Calculated properties

Crystal	System	Functional	Remark	Result
decomposition of surface-bound Mo(cyclo-CCHCHCHCH)(CO)2(NO) to adsorbed Mo(CO)2(NO) and adsorbed cyclo-CCHCHCHCH on molybdenum (110)	-	RPBE//rev-vdW-DF2	a ligand is bound by another atom than usual; the barrier may be far too high, as the path may not begin at the reactant's lowest pose; DFT didn't follow the whole path	activation energy from the adsorbed reactant 2.25 eV
elementary step Al(CH3)2ClF* → Al(CH3)ClF* + CH3* on IrAl(110) with mixed Al/Ir termination	-	rev-vdW-DF2	this method missed its lab check; the saddle has no imaginary mode on a rigid slab; the barrier may be too low, as DFT didn't follow the whole path; the top lies below the separated reactants or products	activation energy from the adsorbed reactant -0.02 eV
reaction Ru(CH2CHCH2)2(cod)* → Ru(CH2CHCH2)(CH2CCH2)(cod)* + H* on Ru(0001)	cod: 1,5-cyclooctadiene	optB88-vdW//rev-vdW-DF2	the same calculation in rev-vdW-DF2 missed its lab check; it probably has a faster way to split	activation energy from the adsorbed reactant 0.52 eV; apparent activation barrier, referenced to the gas-phase reactant -0.94 eV
CH3CH(CH2)NC(CH3)NCH(CH3)CH3* → CH3CH(CH)NC(CH3)NCH(CH3)CH3* + H* on Co(0001)	-	rev-vdW-DF2	this method missed its lab check	activation energy from the adsorbed reactant 0.54 eV
Rh(PF3)2* → Rh(PF3)* + PF3* step on Si-terminated RhSi(011), MnP prototype, with b < a < c	-	r2SCAN+rVV10//rev-vdW-DF2	the same calculation in rev-vdW-DF2 missed its lab check	activation energy from the adsorbed reactant 1.55 eV
SiH2Br2* → SiHBr2* + H* on the Si-terminated NbSi2(10-12) surface	-	rev-vdW-DF2	this method missed its lab check; it probably has a faster way to split	activation energy from the adsorbed reactant 0.01 eV; apparent activation barrier, referenced to the gas-phase reactant -1.05 eV
breakup of surface-bound CCCCC into adsorbed CCCC and a C adatom on the ruthenium/silicon-terminated (110) face of RuSi with the CsCl crystal structure	-	r2SCAN+rVV10//rev-vdW-DF2	the same calculation in rev-vdW-DF2 missed its lab check	activation energy from the adsorbed reactant 1.68 eV
reaction Al(CH3CH(CH2)CH3)(Cp)* → Al(Cp)* + CH3CH(CH2)CH3* on Al-terminated RuAl(100)	-	r2SCAN+rVV10//rev-vdW-DF2	the same calculation in rev-vdW-DF2 missed its lab check; the saddle has no imaginary mode on a rigid slab	activation energy from the adsorbed reactant 0.76 eV
reaction Rh(C2H4)(acac)* → Rh(acac)* + C2H4* on Rh(111)	acac: acetylacetonate	rev-vdW-DF2	this method missed its lab check; the saddle has no imaginary mode on a rigid slab	activation energy from the adsorbed reactant 0.27 eV
the reaction CH3CH(CH3)OH* → CH3CH(CH3)O* + H* on Ir(111)	-	optB88-vdW//rev-vdW-DF2	the same calculation in rev-vdW-DF2 missed its lab check	activation energy from the adsorbed reactant 0.75 eV; apparent activation barrier, referenced to the gas-phase reactant -0.16 eV
the reaction Al(CH3CH(CH2)CH3)(EtCp)* → Al(EtCp)* + CH3CH(CH2)CH3* on Al/Co-terminated CoAl(110)	-	RPBE//rev-vdW-DF2	the program warned about an electronic state	activation energy from the adsorbed reactant 1.27 eV
splitting of adsorbed (CH3)3CN into adsorbed CH3C(CH2)(CH3)N and one hydrogen adatom on the silicon-terminated (10-11) plane of hexagonal MoSi2	-	RPBE//rev-vdW-DF2	the surface itself rearranges	activation energy from the adsorbed reactant 2.03 eV
the reaction Co(CO)3(NO)* → Co(CO)3* + NO* on Si-terminated CoSi2(111)	-	r2SCAN+rVV10//rev-vdW-DF2	the same calculation in rev-vdW-DF2 missed its lab check; the path may rise further; only an estimate, as no saddle converged	activation energy from the adsorbed reactant 0.41 eV; apparent activation barrier, referenced to the gas-phase reactant -0.05 eV
SiIN(CH3)2* → SiN(CH3)2* + I* on the Si-terminated Mo3Si(110) surface	-	rev-vdW-DF2	this method missed its lab check	activation energy from the adsorbed reactant 0.24 eV
surface reaction CH3NH(a) → CH3N(a) + H(a) on the Si termination of TiSi(210) (unit cell axes b < c < a)	-	rev-vdW-DF2	this method missed its lab check	activation energy from the adsorbed reactant 0.76 eV
the reaction Mo((CH3)3CNH)((CH3)3CN)(NH3)* → Mo((CH3)3CN)(NH3)* + (CH3)3CNH* on Mo/N-terminated β-Mo2N(001)	-	optB88-vdW//rev-vdW-DF2	the same calculation in rev-vdW-DF2 missed its lab check; the program warned about an electronic state	activation energy from the adsorbed reactant 1.12 eV
reaction NiO(Cp)* → NiO* + (Cp)* on Ni(111)	-	RPBE//rev-vdW-DF2	-	activation energy from the adsorbed reactant 0.62 eV
elementary step Ni(PF3)4* → Ni(PF3)3* + PF3* on NiAl(110) with mixed Al/Ni termination	-	rev-vdW-DF2	this method missed its lab check	activation energy from the adsorbed reactant 1.29 eV; apparent activation barrier, referenced to the gas-phase reactant 0.84 eV
dissociation of adsorbed SiHCl3 into adsorbed SiHCl2 and Cl on Ni/Si-terminated NiSi(111) at a preadsorbed Si coverage of 2.6 nm⁻²	1.16 nm² surface supercell	rev-vdW-DF2	this method missed its lab check on clean surfaces' barriers	activation energy from the adsorbed reactant 1.15 eV; reverse reaction barrier with respect to separately adsorbed products 1.90 eV; apparent activation barrier, referenced to the gas-phase reactant 0.75 eV
bond-breaking step that turns adsorbed AlCl2F into adsorbed AlCl2 plus fluorine adatom on Al/Rh-terminated RhAl(110)	-	optB88-vdW//rev-vdW-DF2	the same calculation in rev-vdW-DF2 missed its lab check	activation energy from the adsorbed reactant 0.72 eV; apparent activation barrier, referenced to the gas-phase reactant -1.35 eV
bond-breaking step that turns adsorbed SiCl3CH2CHCH2 into adsorbed SiCl2CH2CHCH2 plus chlorine adatom on Co/Si-terminated CoSi(100)	-	rev-vdW-DF2	this method missed its lab check; an adsorbed state has a lower form, perhaps behind a barrier; DFT didn't follow the whole path	activation energy from the adsorbed reactant 0.24 eV
dissociation of adsorbed SiClCH3 into SiCH3* and Cl* on Si-terminated C54 TiSi2(111)	-	rev-vdW-DF2	this method missed its lab check	activation energy from the adsorbed reactant 0.46 eV
transfer of one CH3CH(CH2)CH3 ligand from adsorbed Sc(CH3CH(CH2)CH3)Cl2 onto the Al/Sc-terminated Al3Sc(111) surface to leave adsorbed ScCl2	-	optB88-vdW//rev-vdW-DF2	the same calculation in rev-vdW-DF2 missed its lab check; an earlier saddle may be higher	activation energy from the adsorbed reactant 0.26 eV
reaction AlCpCl* → AlCl* + (Cp)* on Al-terminated Al3Ti(110)	-	rev-vdW-DF2	this method missed its lab check	activation energy from the adsorbed reactant 0.61 eV
dissociation of adsorbed Zr(CH2)(CH3) into adsorbed Zr(CH3) and CH2 on Si-terminated ZrSi2(021) (lattice parameters c < a < b)	-	optB88-vdW//rev-vdW-DF2	the same calculation in rev-vdW-DF2 missed its lab check; the barrier may be too low, as DFT didn't follow the whole path	activation energy from the adsorbed reactant 1.12 eV